Hf2NbTi2C5 [Imm2], (001) plane strained biaxially by +2% / r2SCAN meta-GGA / lattice constant a 3.238 Å / unit-cell parameter b 4.586 Å / c 15.71 Å / density ρ 8.624 g/cm³ / mean nearest-neighbour (NN) spacing 2.235 Å / shortest C nearest-neighbour distance 2.193 Å
layered LiCoO2 [R-3m], (0001) plane strained biaxially by +1% / DFT (PBE) / lattice constant a 2.876 Å / c 13.92 Å / density ρ 4.887 g/cm³ / mean nearest-neighbour (NN) spacing 1.985 Å / shortest O nearest-neighbour distance 1.941 Å / distance from oxygen to the furthest atom in its first coordination sphere 2.119 Å; vs experiment: unstrained LiCoO2 (alpha-NaFeO2 type, R-3m): a = 2.816, c = 14.056 Å; unstrained LiCoO2 (layered rhombohedral, R-3m): density = 5.05 g/cm³
TaMoAs2Cl2 [Cm], -1.2% axial strain in the [001] direction / PBE+D3(BJ) / lattice constant a 12.29 Å / unit-cell parameter b 3.260 Å / c 5.662 Å / density ρ 7.503 g/cm³ / mean nearest-neighbour (NN) spacing 2.468 Å / shortest Cl nearest-neighbour distance 2.429 Å
Ag2Pb2Ni3O6 [P-31m] / PBE+U / lattice constant a 6.163 Å / c 6.125 Å